DFT results

Calculations on the (110) facet of VNi₂Ga in P4/mmm (film thickness 5.6 Å) with DFT (LDA) yield a work function of 4.6 eV.

With DFT-r2SCAN, we obtain for the (11-20) facet of BaRh₂Zn in R-3m (film thickness 8.8 Å) a density of states within about 0.2 eV of the Fermi level of 0.899 states/eV per atom.

With HSEsol, we obtain for the (10-10) surface of Ti3AsSe3 in P63/m (8.5 Å film) a density of states within about 0.2 eV of the Fermi level of 0.208 states/eV per atom.

Calculations on the (100) facet of CoAu₂Zn₅ in I4/mmm (film thickness 5.9 Å) with DFT (LDA) yield a density of states within about 0.2 eV of the Fermi level of 0.403 states/eV per atom.